At the PET-OMat-S (machine-learned potential) level, SrPd3Ge (Imma) shows a formation energy from the elements of -0.62 eV per atom. According to Stillinger-Weber (force field), CdZnSSe (R3m) has a volume per atom of 23.6 Å^3/atom.